DFT results

1. In2AgCuSe4 (I-4, No. 82): DFT-HSE06 energy of mixing ΔE_mix (reference states: CuInSe2 and AgInSe2, both in space group I-42d) 5.242 meV/atom